DFT results

Q: What does r²SCAN+rVV10 give for the reaction O-H* + O-Ta(NMe2)4* → (O)2Ta(NMe2)3* + HNMe2 (later ligand exchange; following O-H* + Ta(NMe2)5 → O-Ta(NMe2)4* + HNMe2; the grafted Ta is bonded to two O and one OH of the surface) on hydroxylated m-HfO2(001) surface with 7.6 nm⁻² of bridging OH (1.06 nm² supercell) (remark: charges from the smooth valence density)?
A: The atoms-in-molecules (Bader) charge on the reacting hafnium in the activated complex is 2.63 e, the atoms-in-molecules (Bader) charge on the reacting tantalum in the activated complex is 2.77 e and the atoms-in-molecules (Bader) charge on the reacting nitrogen in the activated complex is -1.26 e.